{"formula": "ordered InGa₀.₅Al₀.₅O₃", "sg": "Cm", "case": "-3.6% biaxial strain in the (100) plane", "xc": "PBEsol", "volume per atom [A^3/atom]": 11.2}
{"formula": "ordered Zr₀.₅Ti₀.₅Cl₄", "sg": "P2", "case": "+1% biaxial strain in the (001) plane", "xc": "PBE+D3(BJ)", "volume per atom [A^3/atom]": 26.6}
{"formula": "InTlCu₂Se₄", "sg": "I4̄", "case": "-1.2% uniaxial strain along [001]", "xc": "PBE", "volume per atom [A^3/atom]": 26.0}
{"formula": "Co3NiSi8", "sg": "Pmmm", "xc": "GFN1-xTB (tight binding)", "volume per atom [A^3/atom]": 13.9}